Simulation summary

Calculations on Au9Cd3Sn2Pb intermetallic in #146 with GGA-PBEsol yield a DOS within ~0.4 eV of E_F of 0.301 states/eV per atom.
Calculations on a 2D sheet of PbBrI in #160 (number of layers: 2) with DFT-LDA yield a cleavage energy E_cl of 0.14 J/m².
Calculations on the (110) facet of B2 MgAu (film thickness 14.0 Å) with GGA-PBE yield a specific surface energy of 0.81 J/m².
Calculations on a substitutional Pb impurity at the In site (site 3 of 3) in InGaP2 (indium gallium phosphide) in #156 (1/9 substitution) with optB86b-vdW (remark: doubtful: it includes the strain energy of another functional's geometry) yield a substitution energy of 1.54 eV.